- Zn15Au (P-6m2): r2SCAN meta-GGA zz component of the Au electric-field-gradient tensor in its principal axis system 3.25 ×10²¹ V/m², EFG asymmetry parameter η at the Au site 0.00, magnitude of C_Q(Au) 43.0 MHz, highest nuclear quadrupole resonance frequency of gold 21.5 MHz
- PtPdGe2 (Pmc21): r2SCAN meta-GGA zz component of the Pt electric-field-gradient tensor in its principal axis system 5.49 ×10²¹ V/m², EFG asymmetry parameter η at the Pt site 0.31
- IrY2GeSi (C2/m): r2SCAN meta-GGA zz component of the Ir electric-field-gradient tensor in its principal axis system 13.4 ×10²¹ V/m², EFG asymmetry parameter η at the Ir site 0.34, magnitude of C_Q(Ir) 265 MHz, highest nuclear quadrupole resonance frequency of iridium 135 MHz
- In3Sr7N2 (Cmmm): r2SCAN meta-GGA zz component of the N electric-field-gradient tensor in its principal axis system -0.20 ×10²¹ V/m², EFG asymmetry parameter η at the N site 0.90, magnitude of C_Q(N) 0.099 MHz, highest nuclear quadrupole resonance frequency of nitrogen 0.096 MHz
- AlZn2Pt2PdZr3 (Amm2): r2SCAN meta-GGA zz component of the Pt electric-field-gradient tensor in its principal axis system 38.7 ×10²¹ V/m², EFG asymmetry parameter η at the Pt site 0.10
- AuTiZr2 (Ama2): r2SCAN meta-GGA zz component of the Au electric-field-gradient tensor in its principal axis system 1.03 ×10²¹ V/m², EFG asymmetry parameter η at the Au site 0.94
- IrCo2 (C2/m): r2SCAN meta-GGA zz component of the Ir electric-field-gradient tensor in its principal axis system 3.44 ×10²¹ V/m², EFG asymmetry parameter η at the Ir site 0.80, magnitude of C_Q(Ir) 67.9 MHz, highest nuclear quadrupole resonance frequency of iridium 37.4 MHz
- Cu4PtPd3 (P4/mmm): r2SCAN meta-GGA zz component of the Pt electric-field-gradient tensor in its principal axis system 1.72 ×10²¹ V/m², EFG asymmetry parameter η at the Pt site 0.00
- KHg2MnCl8 (P-1): r2SCAN+U+rVV10 zz component of the Hg electric-field-gradient tensor in its principal axis system 18.0 ×10²¹ V/m², EFG asymmetry parameter η at the Hg site 0.49
- Bi2AuK3 (C2/c): r2SCAN+rVV10 zz component of the Au electric-field-gradient tensor in its principal axis system -48.8 ×10²¹ V/m², EFG asymmetry parameter η at the Au site 0.23, magnitude of C_Q(Au) 645 MHz, highest nuclear quadrupole resonance frequency of gold 326 MHz
- Au2ZnSiTe4 (I-42m): r2SCAN+rVV10 zz component of the Au electric-field-gradient tensor in its principal axis system -4.83 ×10²¹ V/m², EFG asymmetry parameter η at the Au site 0.00, magnitude of C_Q(Au) 63.9 MHz, highest nuclear quadrupole resonance frequency of gold 32.0 MHz
- Fe3IrP8 (P2/m): r2SCAN meta-GGA zz component of the Ir electric-field-gradient tensor in its principal axis system 38.3 ×10²¹ V/m², EFG asymmetry parameter η at the Ir site 0.84, magnitude of C_Q(Ir) 755 MHz, highest nuclear quadrupole resonance frequency of iridium 419 MHz
- AgAu2Zn3 (Cmmm): r2SCAN meta-GGA zz component of the Au electric-field-gradient tensor in its principal axis system 2.96 ×10²¹ V/m², EFG asymmetry parameter η at the Au site 0.07, magnitude of C_Q(Au) 39.2 MHz, highest nuclear quadrupole resonance frequency of gold 19.6 MHz
- Al4Ca9 (I4/m): r2SCAN meta-GGA zz component of the Al electric-field-gradient tensor in its principal axis system -1.72 ×10²¹ V/m², EFG asymmetry parameter η at the Al site 0.71, magnitude of C_Q(Al) 6.09 MHz, highest nuclear quadrupole resonance frequency of aluminum 1.69 MHz
- Sr6AgGa (I4/mmm): r2SCAN meta-GGA zz component of the Ag electric-field-gradient tensor in its principal axis system 3.95 ×10²¹ V/m², EFG asymmetry parameter η at the Ag site 0.00, zz component of the Ga electric-field-gradient tensor in its principal axis system 0.75 ×10²¹ V/m², EFG asymmetry parameter η at the Ga site 0.00, magnitude of C_Q(Ga) 3.09 MHz, highest nuclear quadrupole resonance frequency of gallium 1.55 MHz
- Bi2HgK2Cs2 (R-3m): r2SCAN+rVV10 zz component of the Hg electric-field-gradient tensor in its principal axis system -61.3 ×10²¹ V/m², EFG asymmetry parameter η at the Hg site 0.00, magnitude of C_Q(Hg) 574 MHz, highest nuclear quadrupole resonance frequency of mercury 287 MHz
- AgNiBa5 (C2/c): r2SCAN meta-GGA zz component of the Ni electric-field-gradient tensor in its principal axis system 1.34 ×10²¹ V/m², EFG asymmetry parameter η at the Ni site 0.91, magnitude of C_Q(Ni) 5.25 MHz, highest nuclear quadrupole resonance frequency of nickel 2.96 MHz, zz component of the Ag electric-field-gradient tensor in its principal axis system -4.94 ×10²¹ V/m², EFG asymmetry parameter η at the Ag site 0.49
- AuCu6Pd3 (P21/m): r2SCAN meta-GGA zz component of the Au electric-field-gradient tensor in its principal axis system 3.31 ×10²¹ V/m², EFG asymmetry parameter η at the Au site 0.20, magnitude of C_Q(Au) 43.8 MHz, highest nuclear quadrupole resonance frequency of gold 22.0 MHz
- PtAu2 (P-3m1): r2SCAN meta-GGA zz component of the Pt electric-field-gradient tensor in its principal axis system -3.56 ×10²¹ V/m², EFG asymmetry parameter η at the Pt site 0.00, zz component of the Au electric-field-gradient tensor in its principal axis system -2.28 ×10²¹ V/m², EFG asymmetry parameter η at the Au site 0.00, magnitude of C_Q(Au) 30.1 MHz, highest nuclear quadrupole resonance frequency of gold 15.1 MHz
- AuMg2Ba (Cmcm): r2SCAN meta-GGA zz component of the Au electric-field-gradient tensor in its principal axis system 26.8 ×10²¹ V/m², EFG asymmetry parameter η at the Au site 0.64, magnitude of C_Q(Au) 355 MHz, highest nuclear quadrupole resonance frequency of gold 189 MHz
- Al4AuPd3Y2 (P-4m2): r2SCAN meta-GGA zz component of the Au electric-field-gradient tensor in its principal axis system -2.16 ×10²¹ V/m², EFG asymmetry parameter η at the Au site 0.00, magnitude of C_Q(Au) 28.5 MHz, highest nuclear quadrupole resonance frequency of gold 14.3 MHz
- GaPtSrBa (R3m): r2SCAN+rVV10 zz component of the Pt electric-field-gradient tensor in its principal axis system 27.8 ×10²¹ V/m², EFG asymmetry parameter η at the Pt site 0.00
- MgIr4B4 (P42/nmc): r2SCAN meta-GGA zz component of the Ir electric-field-gradient tensor in its principal axis system -7.13 ×10²¹ V/m², EFG asymmetry parameter η at the Ir site 0.97
- Zn3AuAg3 (Cmmm): r2SCAN meta-GGA zz component of the Au electric-field-gradient tensor in its principal axis system -3.51 ×10²¹ V/m², EFG asymmetry parameter η at the Au site 0.71, magnitude of C_Q(Au) 46.4 MHz, highest nuclear quadrupole resonance frequency of gold 25.1 MHz
- InPt2Ba (R-3m): r2SCAN meta-GGA zz component of the Pt electric-field-gradient tensor in its principal axis system 22.8 ×10²¹ V/m², EFG asymmetry parameter η at the Pt site 0.00
- Au2Ba8S (C2/m): r2SCAN meta-GGA zz component of the Au electric-field-gradient tensor in its principal axis system -6.17 ×10²¹ V/m², EFG asymmetry parameter η at the Au site 0.22, magnitude of C_Q(Au) 81.6 MHz, highest nuclear quadrupole resonance frequency of gold 41.1 MHz, EFG asymmetry parameter η at the S site 0.25
- Ca2AuZn3 (Fmmm): r2SCAN meta-GGA zz component of the Au electric-field-gradient tensor in its principal axis system 26.4 ×10²¹ V/m², EFG asymmetry parameter η at the Au site 0.01, magnitude of C_Q(Au) 349 MHz, highest nuclear quadrupole resonance frequency of gold 174 MHz
- Pt2ZnAl (I4/mmm): r2SCAN meta-GGA zz component of the Pt electric-field-gradient tensor in its principal axis system 13.9 ×10²¹ V/m², EFG asymmetry parameter η at the Pt site 0.00
- Hf2TiIr2In3 (Amm2): r2SCAN meta-GGA zz component of the Ir electric-field-gradient tensor in its principal axis system 19.1 ×10²¹ V/m², EFG asymmetry parameter η at the Ir site 0.27, magnitude of C_Q(Ir) 376 MHz, highest nuclear quadrupole resonance frequency of iridium 190 MHz
- ordered AuSb0.5As0.5 (R-3m): r2SCAN meta-GGA zz component of the Au electric-field-gradient tensor in its principal axis system 1.63 ×10²¹ V/m², EFG asymmetry parameter η at the Au site 0.09, magnitude of C_Q(Au) 21.5 MHz, highest nuclear quadrupole resonance frequency of gold 10.8 MHz
- Cu6PtRh (P4/mmm): r2SCAN meta-GGA zz component of the Pt electric-field-gradient tensor in its principal axis system 1.38 ×10²¹ V/m², EFG asymmetry parameter η at the Pt site 0.00
- Zn2AuPt (P4/mmm): r2SCAN meta-GGA zz component of the Pt electric-field-gradient tensor in its principal axis system 14.4 ×10²¹ V/m², EFG asymmetry parameter η at the Pt site 0.00, zz component of the Au electric-field-gradient tensor in its principal axis system 10.5 ×10²¹ V/m², EFG asymmetry parameter η at the Au site 0.00, magnitude of C_Q(Au) 139 MHz, highest nuclear quadrupole resonance frequency of gold 69.4 MHz